CrGaAl<sub>2</sub> [I4/mmm, #139], Co substitutional on Cr (Co<sub>Cr</sub>), 1 out of 8 by DFT-r2SCAN -> ΔE<sub>sub</sub> 0.4 eV
CrCo [Pmma, #51] by rev-vdW-DF2 -> density of states within about 0.4 eV of the Fermi energy 1.161 states/eV per atom